Relaxed structures from a DFT study of Ag at the coincidence interface of Cu(111) with O-terminated α-Al2O3(0001)

They can include metastable forms and reference structures, such as a clean host or a free molecule. Learned potentials proposed many of the starting structures, and made any amorphous part.

A periodic cell (AgAl32Cu89O60), relaxed in r2SCAN with the first 33 atoms held:
182
Lattice="8.8491 2.1896 0 -6.3208 6.5688 0 -5.0566 1.4597 24.2337" pbc="T T T"
Al -5.668 4.018 20.464
Al -1.266 5.081 20.464
Al -8.868 7.306 20.464
Al -4.425 8.388 20.479
Al -0.605 2.545 20.688
Al 3.775 3.622 20.688
Al -3.803 5.859 20.688
Al 0.632 6.928 20.709
O 2.323 3.228 21.606
O -3.418 7.313 21.606
O -5.859 8.053 21.606
O -2.062 2.115 21.668
O -4.718 2.909 21.668
O -0.275 4.017 21.669
O -2.702 4.812 21.668
O -5.242 5.409 21.669
O -1.436 9.169 21.669
O 1.787 5.976 21.751
O -7.97 6.215 21.751
O -0.77 6.404 21.751
Cu -3.16 3.279 22.769
Cu 0.541 5.309 23.058
Cu -6.769 5.469 23.058
Cu -0.724 7.817 23.058
Cu -5.756 3.238 23.263
Cu -1.898 5.547 23.263
Cu -8.148 7.62 23.263
Cu -0.692 3.242 23.363
Cu 1.855 3.245 23.362
Cu -4.363 5.435 23.363
Cu -5.639 7.639 23.362
Cu -10.747 7.728 23.363
Cu -3.169 7.71 23.362
Cu -3.152 3.283 0.864
Cu 0.635 1.136 1.045
Cu 3.134 1.065 1.05
Cu 1.945 3.264 1.046
Cu -0.644 3.288 1.056
Cu 4.448 3.296 1.053
Cu 6.931 3.298 1.063
Cu -1.887 5.439 1.062
Cu -4.411 5.452 1.055
Cu 0.656 5.466 1.135
Cu 3.198 5.49 1.058
Cu -0.638 7.65 1.137
Cu 1.901 7.678 1.135
Cu -0.621 0.388 3.135
Cu 3.192 2.541 3.1
Cu -1.889 2.575 3.095
Cu 0.654 2.571 3.101
Cu 5.712 2.558 3.143
Cu -3.155 4.726 3.096
Cu -0.621 4.749 3.142
Cu 1.938 4.736 3.131
Cu 4.468 4.745 3.088
Cu -4.425 6.928 3.102
Cu -1.897 6.917 3.14
Cu 3.177 6.924 3.138
Cu 0.649 6.934 3.18
Cu 1.926 1.825 5.143
Cu -0.602 1.843 5.17
Cu 4.463 1.828 5.181
Cu -4.399 3.999 5.181
Cu -1.884 4.032 5.182
Cu 0.653 4.025 5.171
Cu 3.211 4.008 5.16
Cu 5.739 4.024 5.182
Cu -5.667 6.185 5.169
Cu -3.153 6.2 5.176
Cu -0.62 6.215 5.21
Cu 1.922 6.186 5.202
Cu 0.672 8.402 5.21
Cu 0.684 1.044 7.174
Cu -0.634 3.314 7.222
Cu 1.929 3.301 7.176
Cu 4.503 3.309 7.231
Cu -4.39 5.442 7.245
Cu -3.113 7.693 7.209
Cu -1.82 1.097 7.274
Cu -3.125 3.291 7.26
Cu -1.885 5.514 7.272
Cu 0.627 5.48 7.258
Cu 3.186 5.454 7.257
Cu 1.94 7.62 7.259
Cu -0.576 7.695 7.268
Cu 3.223 2.681 9.219
Ag 0.634 2.445 9.332
Cu -1.938 2.519 9.337
Cu -3.071 4.743 9.342
Cu 1.826 4.782 9.291
Cu 4.423 4.799 9.333
Cu -6.853 6.771 9.318
Cu -4.224 6.878 9.253
Cu -1.809 7.082 9.323
Cu 5.76 2.614 9.363
Cu -5.606 4.704 9.365
Cu -0.674 4.785 9.357
Cu 0.655 6.938 9.368
Cu -1.056 1.204 11.408
Cu -1.709 3.698 11.425
Cu 5.346 4.029 11.426
Cu -4.208 4.298 11.426
Cu 2.879 4.666 11.39
Cu 0.373 5.498 11.412
Cu -2.416 6.133 11.401
Cu 2.062 7.422 11.43
Cu -0.5 7.915 11.433
Cu -5.029 6.921 11.463
Cu -2.861 8.587 11.457
Cu 0.92 3.163 11.621
O 0.42 1.582 12.813
O -2.031 2.154 12.835
O 4.861 2.636 12.812
O -4.688 2.863 12.836
O 2.451 3.213 12.826
O -2.75 4.814 12.833
O -5.194 5.41 12.813
O 1.696 5.925 12.8
O -0.759 6.502 12.799
O -3.479 7.224 12.801
O 0.967 8.343 12.802
O -0.308 3.975 12.866
Al -5.694 3.999 13.823
Al -1.273 5.121 13.838
Al -8.839 7.286 13.825
Al -4.417 8.379 13.838
Al 0.633 6.924 14.044
Al -0.64 2.557 14.075
Al 3.809 3.639 14.062
Al -3.803 5.823 14.052
O -3.518 1.736 15.046
O 0.904 2.834 15.043
O -4.315 4.36 15.043
O 2.778 4.823 15.041
O -6.688 5.021 15.039
O 0.112 5.466 15.049
O -2.267 6.124 15.041
O -4.808 7.013 15.038
O -7.468 7.644 15.044
O -0.378 8.107 15.041
O -3.041 8.738 15.042
O -1.649 3.739 15.057
Al -3.163 3.278 15.932
Al 1.262 4.375 15.931
Al -6.32 6.557 15.93
Al -1.892 7.657 15.932
Al -5.691 4.005 16.39
Al -1.266 5.104 16.398
Al -8.846 7.291 16.393
Al -4.423 8.387 16.397
O -4.524 2.937 17.249
O 2.241 3.366 17.244
O -3.256 7.315 17.244
O -5.937 7.91 17.243
O -2.184 2.267 17.251
O -0.1 4.038 17.254
O -2.776 4.629 17.253
O -5.35 5.546 17.25
O 1.652 5.727 17.26
O -7.687 6.22 17.26
O -0.918 6.645 17.261
O -1.502 9.006 17.252
Al -0.63 2.548 18.128
Al 3.792 3.641 18.127
Al -3.795 5.835 18.128
Al 0.632 6.927 18.14
Al -3.16 3.279 18.588
Al 1.268 4.371 18.596
Al -6.321 6.567 18.596
Al -1.9 7.655 18.597
O 0.749 2.865 19.431
O -4.758 6.87 19.431
O -2.945 8.858 19.431
O -3.678 1.783 19.46
O -1.607 3.579 19.461
O -4.198 4.474 19.46
O 2.821 4.696 19.457
O -6.837 5.074 19.488
O 0.233 5.565 19.488
O -2.396 6.148 19.458
O -7.379 7.75 19.457
O -0.349 7.955 19.488

A periodic cell (AgAl32Cu89O60), relaxed in r2SCAN with the first 33 atoms held:
182
Lattice="8.8491 2.1896 0 -6.3208 6.5688 0 -5.0566 1.4597 24.2337" pbc="T T T"
Al -5.668 4.018 20.464
Al -1.266 5.081 20.464
Al -8.868 7.306 20.464
Al -4.425 8.388 20.479
Al -0.605 2.545 20.688
Al 3.775 3.622 20.688
Al -3.803 5.859 20.688
Al 0.632 6.928 20.709
O 2.323 3.228 21.606
O -3.418 7.313 21.606
O -5.859 8.053 21.606
O -2.062 2.115 21.668
O -4.718 2.909 21.668
O -0.275 4.017 21.669
O -2.702 4.812 21.668
O -5.242 5.409 21.669
O -1.436 9.169 21.669
O 1.787 5.976 21.751
O -7.97 6.215 21.751
O -0.77 6.404 21.751
Cu -3.16 3.279 22.769
Cu 0.541 5.309 23.058
Cu -6.769 5.469 23.058
Cu -0.724 7.817 23.058
Cu -5.756 3.238 23.263
Cu -1.898 5.547 23.263
Cu -8.148 7.62 23.263
Cu -0.692 3.242 23.363
Cu 1.855 3.245 23.362
Cu -4.363 5.435 23.363
Cu -5.639 7.639 23.362
Cu -10.747 7.728 23.363
Cu -3.169 7.71 23.362
Cu -3.159 3.282 0.865
Cu 0.628 1.135 1.045
Cu 3.127 1.066 1.047
Cu 1.938 3.264 1.047
Cu -0.652 3.287 1.054
Cu 4.441 3.296 1.056
Cu 6.924 3.297 1.061
Cu -1.893 5.438 1.061
Cu -4.417 5.451 1.054
Cu 0.651 5.465 1.134
Cu 3.192 5.488 1.06
Cu -0.644 7.65 1.135
Cu 1.895 7.677 1.134
Cu -0.635 0.385 3.132
Cu 3.179 2.541 3.104
Cu -1.905 2.571 3.095
Cu 0.64 2.57 3.098
Cu 5.699 2.557 3.145
Cu -3.166 4.724 3.093
Cu -0.634 4.746 3.139
Cu 1.926 4.734 3.133
Cu 4.453 4.742 3.096
Cu -4.439 6.929 3.099
Cu -1.909 6.918 3.135
Cu 3.168 6.924 3.138
Cu 0.638 6.932 3.175
Cu 1.903 1.826 5.144
Cu -0.625 1.834 5.161
Cu 4.445 1.826 5.183
Cu -4.411 3.997 5.185
Cu -1.901 4.023 5.18
Cu 0.636 4.021 5.168
Cu 3.188 4.003 5.173
Cu 5.714 4.019 5.193
Cu -5.686 6.19 5.17
Cu -3.174 6.201 5.163
Cu -0.636 6.212 5.199
Cu 1.912 6.189 5.198
Cu 0.652 8.396 5.208
Cu 0.654 1.066 7.187
Cu -0.639 3.271 7.212
Cu 1.887 3.292 7.197
Cu -4.423 5.453 7.235
Cu -1.924 5.513 7.233
Cu 0.628 5.488 7.231
Cu -3.14 7.695 7.2
Cu -1.855 1.083 7.271
Cu -3.137 3.284 7.277
Cu 4.464 3.298 7.253
Cu 3.173 5.454 7.258
Cu 1.918 7.632 7.26
Cu -0.603 7.681 7.271
Cu 0.623 2.427 9.219
Cu 3.117 2.673 9.243
Cu -4.302 6.948 9.231
Cu 1.841 4.748 9.285
Cu -3.192 4.764 9.325
Cu 4.407 4.788 9.34
Cu -6.834 6.838 9.312
Cu -1.875 7.119 9.325
Cu -1.912 2.454 9.356
Cu 5.718 2.601 9.362
Cu -5.656 4.709 9.353
Ag -0.698 4.735 9.419
Cu 0.664 6.978 9.381
Cu -1.062 1.195 11.413
Cu 5.316 3.976 11.416
Cu -4.272 4.273 11.418
Cu 2.859 4.609 11.402
Cu -2.453 6.113 11.396
Cu 2.058 7.423 11.44
Cu -0.504 7.888 11.434
Cu 0.892 3.068 11.461
Cu -1.836 3.633 11.496
Cu 0.436 5.468 11.505
Cu -5.028 6.908 11.457
Cu -2.849 8.577 11.46
O 0.418 1.576 12.798
O 2.426 3.217 12.801
O -0.304 3.964 12.812
O -2.752 4.819 12.846
O 4.158 5.049 12.832
O -5.19 5.412 12.82
O 1.709 5.939 12.847
O -0.75 6.499 12.805
O -3.475 7.223 12.796
O 0.963 8.346 12.806
O -1.468 9.196 12.83
O -2.038 2.146 12.851
Al -5.68 4.003 13.838
Al -1.26 5.111 13.829
Al -8.845 7.281 13.834
Al -4.423 8.385 13.82
Al -0.631 2.553 14.061
Al 3.801 3.636 14.058
Al -3.796 5.828 14.057
Al 0.641 6.928 14.061
O -3.521 1.734 15.05
O 0.905 2.836 15.034
O -1.642 3.734 15.046
O -4.308 4.362 15.049
O 2.785 4.822 15.047
O 0.117 5.459 15.047
O -2.258 6.122 15.041
O -4.808 7.016 15.033
O -7.466 7.644 15.043
O -0.374 8.106 15.049
O -3.044 8.735 15.035
O -6.681 5.022 15.054
Al -3.157 3.276 15.93
Al 1.266 4.373 15.93
Al -6.317 6.56 15.933
Al -1.893 7.657 15.931
Al -5.688 4.006 16.398
Al -1.262 5.105 16.393
Al -8.844 7.291 16.397
Al -4.422 8.387 16.389
O 2.242 3.365 17.241
O -3.256 7.315 17.241
O -5.934 7.912 17.241
O -2.181 2.267 17.251
O -4.521 2.938 17.252
O -0.098 4.038 17.252
O -2.771 4.629 17.25
O -5.346 5.548 17.254
O 1.653 5.726 17.262
O -7.685 6.221 17.264
O -0.916 6.644 17.261
O -1.502 9.005 17.253
Al -0.627 2.548 18.127
Al 3.792 3.641 18.127
Al -3.791 5.835 18.128
Al 0.633 6.927 18.141
Al -3.159 3.278 18.588
Al 1.268 4.371 18.596
Al -6.319 6.567 18.597
Al -1.899 7.656 18.596
O 0.75 2.865 19.431
O -4.756 6.871 19.431
O -2.944 8.857 19.431
O -3.677 1.782 19.46
O -1.606 3.579 19.46
O -4.196 4.474 19.461
O 2.822 4.695 19.457
O -6.836 5.074 19.489
O 0.234 5.564 19.489
O -2.395 6.148 19.457
O -7.377 7.75 19.458
O -0.348 7.955 19.489

A periodic cell (AgAl32Cu89O60), relaxed in r2SCAN with the first 33 atoms held:
182
Lattice="8.8491 2.1896 0 -6.3208 6.5688 0 -5.0566 1.4597 24.2337" pbc="T T T"
Al -5.668 4.018 20.464
Al -1.266 5.081 20.464
Al -8.868 7.306 20.464
Al -4.425 8.388 20.479
Al -0.605 2.545 20.688
Al 3.775 3.622 20.688
Al -3.803 5.859 20.688
Al 0.632 6.928 20.709
O 2.323 3.228 21.606
O -3.418 7.313 21.606
O -5.859 8.053 21.606
O -2.062 2.115 21.668
O -4.718 2.909 21.668
O -0.275 4.017 21.669
O -2.702 4.812 21.668
O -5.242 5.409 21.669
O -1.436 9.169 21.669
O 1.787 5.976 21.751
O -7.97 6.215 21.751
O -0.77 6.404 21.751
Cu -3.16 3.279 22.769
Cu 0.541 5.309 23.058
Cu -6.769 5.469 23.058
Cu -0.724 7.817 23.058
Cu -5.756 3.238 23.263
Cu -1.898 5.547 23.263
Cu -8.148 7.62 23.263
Cu -0.692 3.242 23.363
Cu 1.855 3.245 23.362
Cu -4.363 5.435 23.363
Cu -5.639 7.639 23.362
Cu -10.747 7.728 23.363
Cu -3.169 7.71 23.362
Cu -3.161 3.279 0.867
Cu 0.626 1.133 1.045
Cu 3.124 1.064 1.044
Cu 1.935 3.261 1.045
Cu -0.655 3.284 1.054
Cu 4.439 3.296 1.054
Cu 6.923 3.296 1.061
Cu -4.419 5.447 1.054
Cu -1.897 5.435 1.061
Cu 0.646 5.462 1.134
Cu 3.188 5.486 1.062
Cu -0.646 7.648 1.134
Cu 1.893 7.675 1.134
Cu -0.636 0.382 3.131
Cu 3.173 2.539 3.096
Cu -1.908 2.568 3.099
Cu 0.634 2.564 3.096
Cu 5.696 2.556 3.139
Cu -3.172 4.718 3.099
Cu -0.642 4.74 3.139
Cu 1.918 4.73 3.131
Cu 4.448 4.739 3.098
Cu -4.439 6.922 3.096
Cu -1.915 6.913 3.131
Cu 3.163 6.918 3.139
Cu 0.632 6.928 3.173
Cu 1.9 1.817 5.131
Cu -0.631 1.832 5.17
Cu 4.434 1.827 5.164
Cu -4.423 3.989 5.195
Cu -1.908 4.017 5.195
Cu 0.624 4.008 5.164
Cu 3.177 4.002 5.169
Cu 5.709 4.015 5.194
Cu -5.68 6.186 5.164
Cu -3.169 6.187 5.171
Cu -0.645 6.204 5.197
Cu 1.901 6.179 5.196
Cu 0.649 8.396 5.196
Cu 0.655 1.067 7.182
Cu -0.653 3.278 7.244
Cu 1.88 3.272 7.18
Cu 4.449 3.301 7.243
Cu -4.405 5.44 7.246
Cu 0.607 5.443 7.222
Cu 1.938 7.64 7.222
Cu -3.144 7.678 7.182
Cu -0.629 7.694 7.223
Cu -1.864 1.077 7.28
Cu -3.153 3.276 7.285
Cu 3.146 5.449 7.28
Cu -1.893 5.492 7.282
Cu 0.596 2.448 9.216
Cu 3.112 2.637 9.216
Cu -4.306 6.932 9.221
Cu -1.904 2.483 9.348
Cu 1.784 4.641 9.3
Cu -3.089 4.751 9.35
Cu 4.387 4.784 9.347
Cu -6.801 6.869 9.303
Cu -1.908 7.077 9.303
Cu 5.665 2.639 9.375
Cu -5.584 4.719 9.376
Cu -0.687 4.659 9.376
Ag 0.641 6.926 9.396
Cu -1.057 1.207 11.406
Cu 0.921 3.061 11.449
Cu -1.743 3.684 11.433
Cu 5.336 4.037 11.433
Cu -4.217 4.298 11.434
Cu 2.85 4.675 11.405
Cu -2.423 6.133 11.405
Cu -5.014 6.925 11.449
Cu -2.864 8.605 11.449
Cu -6.753 5.244 11.489
Cu 0.344 5.408 11.488
Cu -0.538 7.937 11.486
O 0.416 1.576 12.795
O -2.035 2.156 12.839
O 4.851 2.64 12.829
O 2.424 3.221 12.794
O -0.294 3.967 12.831
O -2.753 4.815 12.84
O 4.153 5.053 12.84
O -5.192 5.417 12.83
O 1.699 5.938 12.815
O -0.76 6.497 12.813
O -3.476 7.228 12.796
O 0.954 8.348 12.813
Al -5.691 4.003 13.837
Al -1.269 5.107 13.837
Al -8.845 7.294 13.836
Al -4.426 8.388 13.819
Al -0.633 2.555 14.058
Al 3.797 3.64 14.057
Al -3.799 5.83 14.058
Al 0.631 6.928 14.057
O -3.525 1.738 15.05
O 0.902 2.837 15.034
O -1.645 3.734 15.05
O -4.314 4.364 15.05
O 2.777 4.823 15.044
O -6.689 5.022 15.049
O 0.112 5.462 15.048
O -2.264 6.122 15.044
O -4.811 7.019 15.034
O -7.468 7.648 15.043
O -0.379 8.11 15.048
O -3.047 8.738 15.034
Al -3.161 3.279 15.931
Al 1.261 4.374 15.931
Al -6.321 6.561 15.931
Al -1.896 7.66 15.931
Al -5.691 4.007 16.397
Al -1.265 5.106 16.397
Al -8.847 7.292 16.397
Al -4.425 8.388 16.388
O 2.24 3.366 17.241
O -3.258 7.316 17.241
O -5.937 7.913 17.241
O -2.184 2.268 17.252
O -4.524 2.938 17.252
O -0.101 4.039 17.253
O -2.774 4.63 17.252
O -5.349 5.549 17.253
O 1.651 5.727 17.262
O -7.687 6.222 17.262
O -0.919 6.646 17.262
O -1.505 9.007 17.253
Al -0.63 2.548 18.127
Al 3.79 3.641 18.127
Al -3.794 5.836 18.127
Al 0.632 6.928 18.141
Al -3.161 3.279 18.589
Al 1.267 4.371 18.596
Al -6.321 6.567 18.596
Al -1.901 7.656 18.596
O 0.749 2.865 19.431
O -4.758 6.871 19.431
O -2.945 8.858 19.431
O -3.678 1.783 19.46
O -1.607 3.579 19.46
O -4.198 4.474 19.46
O 2.821 4.695 19.457
O -6.837 5.074 19.489
O 0.233 5.565 19.488
O -2.396 6.149 19.457
O -7.378 7.751 19.457
O -0.349 7.955 19.488

A periodic cell (AgAl32Cu89O60), relaxed in r2SCAN with the first 33 atoms held:
182
Lattice="8.8491 2.1896 0 -6.3208 6.5688 0 -5.0566 1.4597 24.2337" pbc="T T T"
Al -5.668 4.018 20.464
Al -1.266 5.081 20.464
Al -8.868 7.306 20.464
Al -4.425 8.388 20.479
Al -0.605 2.545 20.688
Al 3.775 3.622 20.688
Al -3.803 5.859 20.688
Al 0.632 6.928 20.709
O 2.323 3.228 21.606
O -3.418 7.313 21.606
O -5.859 8.053 21.606
O -2.062 2.115 21.668
O -4.718 2.909 21.668
O -0.275 4.017 21.669
O -2.702 4.812 21.668
O -5.242 5.409 21.669
O -1.436 9.169 21.669
O 1.787 5.976 21.751
O -7.97 6.215 21.751
O -0.77 6.404 21.751
Cu -3.16 3.279 22.769
Cu 0.541 5.309 23.058
Cu -6.769 5.469 23.058
Cu -0.724 7.817 23.058
Cu -5.756 3.238 23.263
Cu -1.898 5.547 23.263
Cu -8.148 7.62 23.263
Cu -0.692 3.242 23.363
Cu 1.855 3.245 23.362
Cu -4.363 5.435 23.363
Cu -5.639 7.639 23.362
Cu -10.747 7.728 23.363
Cu -3.169 7.71 23.362
Cu -3.161 3.275 0.862
Cu 0.625 1.129 1.05
Cu 3.123 1.059 1.045
Cu 1.935 3.258 1.046
Cu -0.653 3.281 1.055
Cu 4.438 3.291 1.052
Cu 6.922 3.292 1.061
Cu -4.42 5.445 1.054
Cu -1.895 5.43 1.058
Cu 0.647 5.46 1.133
Cu 3.188 5.484 1.059
Cu -0.648 7.643 1.133
Cu 1.892 7.673 1.135
Cu -0.638 0.377 3.138
Cu 3.172 2.527 3.097
Cu 5.694 2.545 3.136
Cu -1.905 2.56 3.093
Cu 0.636 2.559 3.105
Cu -3.17 4.708 3.088
Cu -0.636 4.734 3.139
Cu 1.919 4.725 3.13
Cu 4.447 4.73 3.088
Cu -4.442 6.914 3.103
Cu -1.915 6.9 3.13
Cu 3.16 6.915 3.137
Cu 0.629 6.924 3.173
Cu 1.9 1.805 5.146
Cu -0.626 1.826 5.176
Cu 4.437 1.798 5.164
Cu -4.423 3.978 5.172
Cu -1.897 4.007 5.178
Cu 0.633 4.008 5.178
Cu 3.177 3.985 5.156
Cu 5.709 4.001 5.175
Cu -5.69 6.175 5.178
Cu -3.173 6.168 5.163
Cu -0.641 6.194 5.204
Cu 1.89 6.18 5.192
Cu 0.645 8.387 5.205
Cu 0.652 1.047 7.201
Cu 4.452 3.243 7.204
Cu -3.128 3.271 7.23
Cu -0.633 3.278 7.248
Cu 1.883 3.265 7.196
Cu -4.418 5.413 7.239
Cu 3.121 5.443 7.216
Cu -3.141 7.638 7.184
Cu -1.863 1.079 7.269
Cu -1.896 5.476 7.264
Cu 0.606 5.461 7.266
Cu 1.905 7.622 7.26
Cu -0.6 7.663 7.262
Cu 0.596 2.411 9.238
Cu 3.068 2.535 9.205
Cu -4.306 6.886 9.229
Cu -1.848 2.484 9.338
Cu 1.723 4.658 9.331
Cu -3.078 4.771 9.342
Cu -6.861 6.824 9.315
Cu -1.833 7.041 9.309
Cu 5.772 2.551 9.371
Cu -5.672 4.743 9.351
Cu -0.684 4.712 9.359
Ag 4.373 4.737 9.358
Cu 0.647 6.901 9.377
Cu -1.043 1.229 11.407
Cu -1.762 3.716 11.417
Cu -4.245 4.341 11.432
Cu 0.333 5.462 11.433
Cu -2.449 6.164 11.408
Cu 2.04 7.432 11.436
Cu -0.499 7.889 11.438
Cu -3.472 1.836 11.507
Cu 0.905 3.086 11.459
Cu 2.786 4.713 11.468
Cu -5.032 6.925 11.455
Cu -2.814 8.647 11.464
O 0.417 1.586 12.797
O -4.698 2.873 12.84
O 2.429 3.223 12.803
O -0.301 3.976 12.815
O -2.755 4.821 12.833
O -5.201 5.427 12.831
O 1.693 5.938 12.814
O -0.762 6.508 12.812
O -3.48 7.235 12.791
O 0.959 8.348 12.809
O -1.467 9.204 12.85
O -2.03 2.157 12.855
Al -5.694 4.015 13.838
Al -1.267 5.113 13.828
Al -8.836 7.287 13.843
Al -4.423 8.392 13.819
Al -0.632 2.563 14.06
Al 3.801 3.644 14.068
Al -3.8 5.835 14.056
Al 0.63 6.929 14.053
O 0.903 2.842 15.033
O -1.645 3.74 15.047
O -4.313 4.368 15.049
O 2.778 4.829 15.044
O -6.691 5.025 15.049
O 0.113 5.464 15.045
O -2.263 6.126 15.039
O -4.811 7.022 15.033
O -7.464 7.652 15.047
O -3.047 8.741 15.039
O -3.521 1.74 15.054
O -0.375 8.111 15.054
Al -3.16 3.283 15.931
Al 1.262 4.378 15.931
Al -6.319 6.563 15.932
Al -1.894 7.661 15.932
Al -5.691 4.009 16.398
Al -1.265 5.108 16.393
Al -8.846 7.295 16.401
Al -4.424 8.39 16.389
O 2.241 3.368 17.241
O -3.257 7.318 17.241
O -5.935 7.915 17.242
O -2.183 2.272 17.253
O -4.523 2.94 17.252
O -0.1 4.041 17.252
O -2.773 4.632 17.25
O -5.349 5.551 17.253
O 1.651 5.729 17.262
O -7.686 6.224 17.264
O -0.918 6.647 17.261
O -1.504 9.008 17.254
Al -0.628 2.55 18.128
Al 3.79 3.643 18.128
Al -3.793 5.838 18.127
Al 0.631 6.929 18.141
Al -3.16 3.28 18.588
Al 1.268 4.372 18.596
Al -6.321 6.568 18.597
Al -1.901 7.657 18.596
O 0.749 2.867 19.431
O -4.757 6.872 19.431
O -2.945 8.859 19.431
O -3.677 1.784 19.461
O -1.606 3.58 19.461
O -4.198 4.475 19.46
O 2.821 4.696 19.457
O -6.837 5.075 19.489
O 0.233 5.566 19.488
O -2.396 6.149 19.457
O -7.378 7.752 19.458
O -0.349 7.956 19.489

A periodic cell (AgAl32Cu89O60), relaxed in r2SCAN with the first 33 atoms held:
182
Lattice="8.8491 2.1896 0 -6.3208 6.5688 0 -5.0566 1.4597 24.2337" pbc="T T T"
Al -5.668 4.018 20.464
Al -1.266 5.081 20.464
Al -8.868 7.306 20.464
Al -4.425 8.388 20.479
Al -0.605 2.545 20.688
Al 3.775 3.622 20.688
Al -3.803 5.859 20.688
Al 0.632 6.928 20.709
O 2.323 3.228 21.606
O -3.418 7.313 21.606
O -5.859 8.053 21.606
O -2.062 2.115 21.668
O -4.718 2.909 21.668
O -0.275 4.017 21.669
O -2.702 4.812 21.668
O -5.242 5.409 21.669
O -1.436 9.169 21.669
O 1.787 5.976 21.751
O -7.97 6.215 21.751
O -0.77 6.404 21.751
Cu -3.16 3.279 22.769
Cu 0.541 5.309 23.058
Cu -6.769 5.469 23.058
Cu -0.724 7.817 23.058
Cu -5.756 3.238 23.263
Cu -1.898 5.547 23.263
Cu -8.148 7.62 23.263
Cu -0.692 3.242 23.363
Cu 1.855 3.245 23.362
Cu -4.363 5.435 23.363
Cu -5.639 7.639 23.362
Cu -10.747 7.728 23.363
Cu -3.169 7.71 23.362
Cu -3.162 3.278 0.864
Cu 0.627 1.134 1.044
Cu 3.125 1.063 1.045
Cu 1.936 3.262 1.047
Cu -0.655 3.283 1.053
Cu 4.439 3.293 1.055
Cu 6.923 3.293 1.06
Cu -4.42 5.447 1.054
Cu -1.896 5.433 1.059
Cu 0.648 5.46 1.135
Cu 3.188 5.484 1.064
Cu -0.645 7.645 1.134
Cu 1.894 7.673 1.134
Cu -0.634 0.381 3.129
Cu 3.174 2.535 3.1
Cu 5.697 2.549 3.139
Cu -1.912 2.562 3.092
Cu 0.634 2.566 3.097
Cu -3.174 4.713 3.091
Cu -0.641 4.737 3.138
Cu 1.92 4.728 3.14
Cu 4.446 4.733 3.1
Cu -4.442 6.921 3.096
Cu -1.913 6.908 3.129
Cu 3.161 6.916 3.143
Cu 0.635 6.923 3.174
Cu 1.891 1.82 5.132
Cu -0.632 1.833 5.161
Cu 4.438 1.816 5.168
Cu -4.426 3.981 5.189
Cu -1.913 4.004 5.176
Cu 0.623 4.015 5.177
Cu 3.178 3.99 5.181
Cu 5.702 4.002 5.193
Cu -5.685 6.182 5.172
Cu -3.175 6.181 5.157
Cu -0.641 6.198 5.194
Cu 1.9 6.177 5.212
Cu 0.661 8.393 5.191
Cu 0.635 1.065 7.181
Cu -0.652 3.282 7.236
Cu 1.866 3.279 7.2
Cu -4.414 5.425 7.237
Cu -1.909 5.458 7.23
Cu -3.172 7.679 7.158
Cu -0.573 7.691 7.21
Cu -1.858 1.086 7.265
Cu -3.162 3.257 7.272
Cu 4.446 3.269 7.268
Cu 3.148 5.43 7.278
Cu 0.6 5.474 7.267
Cu 1.928 7.621 7.261
Cu 0.572 2.437 9.233
Cu -4.387 6.91 9.194
Cu -1.895 2.512 9.337
Cu 3.052 2.677 9.258
Cu -3.114 4.71 9.342
Cu 1.761 4.713 9.315
Cu 4.388 4.761 9.347
Cu -6.857 6.822 9.311
Ag -1.851 7.059 9.337
Cu 5.771 2.653 9.375
Cu -5.634 4.683 9.367
Cu -0.661 4.672 9.354
Cu 0.708 6.927 9.378
Cu -1.035 1.233 11.398
Cu -3.492 1.859 11.433
Cu -1.733 3.708 11.425
Cu -4.234 4.297 11.428
Cu 2.857 4.671 11.404
Cu 0.358 5.47 11.424
Cu 2.067 7.433 11.444
Cu 0.928 3.094 11.455
Cu -2.452 6.113 11.502
Cu -5.014 6.92 11.452
Cu -0.458 7.935 11.46
Cu -2.823 8.621 11.486
O 0.424 1.583 12.79
O -2.027 2.158 12.835
O 4.866 2.643 12.828
O -4.692 2.866 12.838
O 2.435 3.22 12.801
O -0.289 3.976 12.819
O -5.188 5.417 12.821
O 1.699 5.935 12.801
O -0.758 6.504 12.807
O -3.472 7.227 12.817
O 0.976 8.348 12.82
O -2.754 4.794 12.877
Al -5.692 4.006 13.828
Al -1.253 5.11 13.839
Al -8.834 7.295 13.835
Al -4.424 8.39 13.824
Al -0.629 2.561 14.052
Al 3.806 3.642 14.06
Al -3.799 5.828 14.074
Al 0.637 6.93 14.051
O -3.518 1.74 15.048
O 0.906 2.84 15.033
O 2.78 4.825 15.04
O -6.685 5.023 15.045
O 0.12 5.465 15.048
O -2.257 6.123 15.049
O -4.81 7.021 15.039
O -7.462 7.652 15.042
O -0.374 8.112 15.047
O -3.043 8.741 15.037
O -1.637 3.736 15.053
O -4.314 4.363 15.053
Al -3.156 3.28 15.931
Al 1.266 4.375 15.931
Al -6.32 6.562 15.932
Al -1.89 7.662 15.932
Al -5.688 4.007 16.394
Al -1.262 5.108 16.399
Al -8.844 7.294 16.396
Al -4.423 8.388 16.391
O 2.242 3.367 17.241
O -3.255 7.317 17.242
O -5.935 7.914 17.242
O -2.182 2.269 17.252
O -4.522 2.938 17.251
O -0.097 4.04 17.253
O -2.772 4.63 17.252
O -5.348 5.55 17.253
O 1.654 5.728 17.261
O -7.685 6.223 17.261
O -0.915 6.647 17.263
O -1.502 9.008 17.253
Al -0.628 2.55 18.128
Al 3.792 3.642 18.127
Al -3.793 5.837 18.128
Al 0.634 6.929 18.141
Al -3.16 3.279 18.588
Al 1.269 4.372 18.596
Al -6.32 6.568 18.596
Al -1.899 7.656 18.597
O 0.75 2.866 19.431
O -4.757 6.872 19.431
O -2.944 8.858 19.431
O -3.677 1.783 19.461
O -1.606 3.579 19.46
O -4.197 4.475 19.46
O 2.822 4.696 19.457
O -6.836 5.075 19.489
O 0.234 5.565 19.489
O -2.395 6.149 19.458
O -7.378 7.751 19.458
O -0.348 7.956 19.489
